Task: estimate the r2SCAN+rVV10 result for Ti2NbTe6 (C2/m).
Answer: calculated E$_{gap}$ with SO coupling 0.00 eV

Task: estimate the HSE result for monoclinic TiAs$_2$Te$_6$ (C2/m).
Answer: calculated E$_{gap}$ with SO coupling 0.00 eV

Q: What does r²SCAN give for cubic Ba$_2$PtCmO$_6$ (Fm$\bar{3}$m)?
A: The calculated E$_{gap}$ with SO coupling is 0.00 eV.

Q: What does r²SCAN give for orthorhombic InAu$_2$Ge (Pmmn)?
A: The calculated E$_{gap}$ with SO coupling is 0.00 eV.

Q: What does r²SCAN give for rhombohedral MoW$_4$Ta$_2$ (R$\bar{3}$m)?
A: The calculated E$_{gap}$ with SO coupling is 0.00 eV.

Q: What does r²SCAN give for triclinic ZrHf$_3$Sr$_4$O$_{12}$ (P$\bar{1}$)?
A: The calculated E$_{gap}$ with SO coupling is 4.54 eV.

Task: estimate the r²SCAN result for tetragonal Zn$_2$AuPt (I4/mmm).
Answer: calculated E$_{gap}$ with SO coupling 0.00 eV

Q: What does r²SCAN give for rhombohedral Ir$_3$NpRb$_2$O$_{12}$ (R$\bar{3}$m)?
A: The calculated E$_{gap}$ with SO coupling is 0.00 eV.

Q: What does r²SCAN give for monoclinic SnCoSc$_4$ (C2/c)?
A: The calculated E$_{gap}$ with SO coupling is 0.00 eV.

Task: estimate the HSE result for orthorhombic BiGaMg (Pnma).
Answer: calculated E$_{gap}$ with SO coupling 0.00 eV

Task: estimate the r²SCAN result for orthorhombic In$_6$ZrHf$_5$ (Immm).
Answer: calculated E$_{gap}$ with SO coupling 0.00 eV

Task: estimate the r2SCAN+rVV10 result for MnNb3Te6 (P6322).
Answer: calculated E$_{gap}$ with SO coupling 0.00 eV

Task: estimate the r²SCAN result for triclinic Sn$_5$Ni$_{10}$P$_3$ (P$\bar{1}$).
Answer: calculated E$_{gap}$ with SO coupling 0.00 eV

Task: estimate the r²SCAN result for trigonal Zn$_2$Au$_2$Ca$_3$P$_4$ (P$\bar{3}$m1).
Answer: calculated E$_{gap}$ with SO coupling 0.00 eV

Task: estimate the HSE result for rhombohedral PtNiTe$_3$ (R$\bar{3}$m).
Answer: calculated E$_{gap}$ with SO coupling 0.00 eV

Task: estimate the r2SCAN+rVV10 result for rhombohedral LiCmPo$_2$ (R$\bar{3}$m).
Answer: calculated E$_{gap}$ with SO coupling 0.43 eV

Task: estimate the HSE result for hexagonal SnSc$_3$Li$_3$Ge$_2$ (P$\bar{6}$2m).
Answer: calculated E$_{gap}$ with SO coupling 0.00 eV

Q: What does HSE give for La2Pd2SbP (P-6m2)?
A: The calculated E$_{gap}$ with SO coupling is 0.00 eV.

Task: estimate the HSE result for TlCuOsO5 (C2/c).
Answer: calculated E$_{gap}$ with SO coupling 0.00 eV

Task: estimate the r²SCAN result for Sr2Pd2Sn (C2/c).
Answer: calculated E$_{gap}$ with SO coupling 0.00 eV

Q: What does r²SCAN give for Rb2Cm3O6 (C2/m)?
A: The calculated E$_{gap}$ with SO coupling is 0.00 eV.

Task: estimate the r²SCAN result for ScMg3Ir8 (P3m1).
Answer: calculated E$_{gap}$ with SO coupling 0.00 eV

Q: What does r²SCAN give for eta-carbide Fe$_6$W$_6$C?
A: The calculated E$_{gap}$ with SO coupling is 0.00 eV.

Task: estimate the r²SCAN result for hexagonal Ta$_9$Ir$_2$S$_6$ (P$\bar{6}$2m).
Answer: calculated E$_{gap}$ with SO coupling 0.00 eV

Q: What does r²SCAN give for tetragonal Ir$_6$FeTi (P4/mmm)?
A: The calculated E$_{gap}$ with SO coupling is 0.00 eV.

Task: estimate the r²SCAN result for tetragonal IrRhCo$_2$ (P4mm).
Answer: calculated E$_{gap}$ with SO coupling 0.00 eV

Task: estimate the r²SCAN result for tetragonal Ru$_5$Hf$_2$GeB$_2$ (P4/mbm).
Answer: calculated E$_{gap}$ with SO coupling 0.00 eV

Q: What does r2SCAN+rVV10 give for monoclinic PuThK$_2$Se$_4$ (P2/m)?
A: The calculated E$_{gap}$ with SO coupling is 0.00 eV.

Q: What does r²SCAN give for hexagonal GaNi$_3$Ta$_2$ (P6$_3$/mmc)?
A: The calculated E$_{gap}$ with SO coupling is 0.00 eV.

Task: estimate the HSE result for rhombohedral TaZr$_3$Sc$_3$N$_8$ (R$\bar{3}$m).
Answer: calculated E$_{gap}$ with SO coupling 0.00 eV

Task: estimate the r²SCAN result for tetragonal AgPd$_{12}$Hf$_3$ (P4/mmm).
Answer: calculated E$_{gap}$ with SO coupling 0.00 eV

Q: What does r²SCAN give for cubic ZnIrY$_2$ (Fm$\bar{3}$m)?
A: The calculated E$_{gap}$ with SO coupling is 0.00 eV.